compound  symmetry  system  functional  electron effective mass [electron masses]
monoclinic ordered Ba0.5Sr0.5Hf0.5Zr0.5O3  P2/m  under 8 GPa  SCAN  0.51